{"compound": "orthorhombic InSb", "space_group": "Cmcm", "method": "r²SCAN+D4", "R at 589 nm [%]": 68.29, "optical constant n at 589 nm": 3.618, "absorption index k at 589 nm": 4.931, "optical constant n at 193 nm": 0.776, "absorption index k at 193 nm": 2.121, "measured": "InSb (zincblende, F-43m): refractive index = 4 (300 K)"}
{"compound": "tetragonal S", "space_group": "I4/mmm", "system": "P = 3 GPa", "method": "HSE06+D3(BJ)", "theoretical energy band gap [eV]": 0.00, "measured": "S (Fddd) at ambient pressure: band gap = 2.65 eV (direct)"}